Calculated properties

ωB97X-D3(BJ) predicts that gaseous BiCl2 (name: bismuth dichloride) has a Hirshfeld charge on the Bi atom of 0.45 e, a Hirshfeld charge on each Cl atom of -0.22 e, a Hirshfeld spin population on the Bi atom of 0.86 and a Hirshfeld spin population on each Cl atom of 0.07.

ωB97X-D3(BJ) gives gaseous Bi(vinyl)2⁺ (singlet, cation of: divinylbismuth) a Hirshfeld charge on the Bi atom of 0.81 e and a Hirshfeld charge on each vinyl ligand of 0.10 e.

ωB97X-D3(BJ) predicts that gaseous BiH (name: bismuth monohydride) has a Hirshfeld charge on the Bi atom of 0.08 e, a Hirshfeld charge on the H atom of -0.08 e, a Hirshfeld spin population on the Bi atom of 1.97 and a Hirshfeld spin population on the H atom of 0.03.

ωB97X-D3(BJ) gives gaseous BiBr2⁻ (triplet, anion of: bismuth dibromide) a Hirshfeld charge on the Bi atom of 0.04 e, a Hirshfeld charge on each Br atom of -0.52 e, a Hirshfeld spin population on the Bi atom of 1.79 and a Hirshfeld spin population on each Br atom of 0.10.

ωB97X-D3(BJ) gives gaseous Bi(vinyl)3 (name: trivinylbismuth) a Hirshfeld charge on the Bi atom of 0.36 e and a Hirshfeld charge on each vinyl ligand of -0.12 e.